First-principles data

compound	space group	functional	magnetic moment [μB/atom]
NaV2S2O	P4/mmm	GGA-PBEsol	0.0